Calculations on Co$_{2}$(OH)$_{3}$Cl (C2/m) with r²SCAN+U yield a V$_{zz}$ at the Cl nucleus of 2.01 ×10²¹ V/m², an EFG asymmetry parameter η at the Cl site of 0.01, a magnitude of e²qQ/h at the Cl site of 3.96 MHz and a highest NQR transition frequency for Cl of 1.98 MHz.

With r²SCAN, we obtain for PdRhTeO6 (P-31c) a largest magnetic moment from the spin density integrated over an atomic sphere of 0.70 μB and a min E(other magnetic orders) − min E(altermagnetic orders) of -58 meV per magnetic atom.

Calculations on Li$_{2}$Tm$_{3}$Ge$_{3}$ (lithium thulium germanide) (Cmcm) with r²SCAN yield a V$_{zz}$ at the Li nucleus of -0.05 ×10²¹ V/m², an EFG asymmetry parameter η at the Li site of 0.55, a magnitude of e²qQ/h at the Li site of 0.046 MHz and a highest NQR transition frequency for Li of 0.024 MHz.

Calculations on MnInAlTe$_{4}$ (manganese indium aluminum telluride) (I$\bar{4}$) with r²SCAN+rVV10 yield a V$_{zz}$ at the Te nucleus of -27.4 ×10²¹ V/m² and an EFG asymmetry parameter η at the Te site of 0.71.

Calculations on C$_{10}$H$_{7}$ClN$_{2}$O$_{2}$ (P2$_{1}$) with r²SCAN+rVV10 yield a V$_{zz}$ at the Cl nucleus of 35.8 ×10²¹ V/m², an EFG asymmetry parameter η at the Cl site of 0.16, a magnitude of e²qQ/h at the Cl site of 70.8 MHz and a highest NQR transition frequency for Cl of 35.5 MHz.

Calculations on La$_{2}$Al$_{7}$ intermetallic (P$\bar{3}$m1) with r²SCAN yield a ħω_p (intraband, unscreened) of 3.93 eV, a minimum unscreened plasma energy over polarizations of 3.02 eV, a lowest volume plasmon energy E$_{p}$ of 13.57 eV, a Q$_{LSP}$ (−ε′/ε″) at 633 nm of 0.15, a solar absorptance of an opaque sample of 34 % and a light transmittance τ$_{v}$ of a 10 nm layer of 14 %.

Calculations on Sc$_{2}$Ni$_{3}$Zn$_{4}$ intermetallic (Fmmm) with r²SCAN yield a V$_{zz}$ at the Sc nucleus of 0.99 ×10²¹ V/m², an EFG asymmetry parameter η at the Sc site of 0.16, a magnitude of e²qQ/h at the Sc site of 5.28 MHz, a highest NQR transition frequency for Sc of 1.13 MHz, a V$_{zz}$ at the Zn nucleus of 3.51 ×10²¹ V/m² and an EFG asymmetry parameter η at the Zn site of 0.91.

With r²SCAN, we obtain for K$_{2}$HfGe$_{2}$O$_{7}$ (C2/c) a mean Bader atomic volume of potassium of 18.6 Å3, a mean Bader atomic volume of hafnium of 10.0 Å3, a mean Bader atomic volume of germanium of 7.8 Å3 and a mean Bader atomic volume of oxygen of 15.6 Å3.